DFT results

compound; case; theory; remark; result
intermediate in the aqueous oxidation of the Ge-Ge bond of Ge(GeH3)(OH)2-GeH3 (a cluster model of germanium) by H2SO5; "3 further explicit waters, etchant at 1 mol/L, its parts already together, multistep oxidation; at this point: adduct"; ωB97M-V/SMD//B3LYP-D4; -; "Wiberg bond index (WBI) for the Ge-Ge bond to the departing group 0.93; IAO net charge q(Ge) of the central atom 0.89 e; IAO atomic charge on the departing Ge atom 0.28 e"
first transition state in the aqueous cleavage of the Ge-Ge bond of GeH(OH)2-GeH3 (a cluster model of germanium) by water (helped by NH3); "3 further explicit waters, etchant at 1 mol/L, associative path; at this point: Ge-O forms and H transfer"; ωB97M-V/SMD//B3LYP-D4; -; "Wiberg bond index (WBI) for the Ge-Ge bond to the departing group 0.94; IAO net charge q(Ge) of the central atom 1.02 e; IAO atomic charge on the departing Ge atom 0.25 e; Wiberg bond index (WBI) for the incipient Ge–O bond 0.36"
transition state in the aqueous cleavage of the Ge-Ge bond of Ge(GeH3)(OH)2-GeH3 (a cluster model of germanium) by water; "1 further explicit water, in pure water, direct path with no adduct; at this point: Ge-O forms, Ge-Ge breaks and H transfer"; ωB97M-V/SMD//B3LYP-D4; -; "Wiberg bond index (WBI) for the Ge-Ge bond to the departing group 0.20; IAO net charge q(Ge) of the central atom 1.27 e; IAO atomic charge on the departing Ge atom -0.36 e; Wiberg bond index (WBI) for the incipient Ge–O bond 0.49"
transition state in the aqueous oxidation of the Ge-Ge bond of Ge(GeH3)3-GeH3 (a cluster model of germanium) by H2O2 with NH3; "3 further explicit waters, etchant at 1 mol/L, its parts already together, one-step oxidation; at this point: 2 Ge-O bonds form, Ge-Ge breaks, O-O breaks and H transfer"; ωB97M-V/SMD//B3LYP-D4; probably too high, as this functional overestimates saddles with a long O-O bond; "Wiberg bond index (WBI) for the Ge-Ge bond to the departing group 0.67; IAO net charge q(Ge) of the central atom -0.08 e; IAO atomic charge on the departing Ge atom 0.48 e; Wiberg bond index (WBI) for the incipient Ge–O bond 0.22"
second transition structure in the aqueous cleavage of the germanium-germanium bond of GeH2(OH)-GeH3 (a cluster model of germanium) by NH2O⁻; "3 further explicit waters, etchant at 1 mol/L, associative path; at this point: Ge-Ge breaks"; ωB97M-V/SMD//B3LYP-D4; -; "Wiberg bond index (WBI) for the Ge-Ge bond to the departing group 0.15; IAO net charge q(Ge) of the central atom 1.12 e; IAO atomic charge on the departing Ge atom -0.38 e"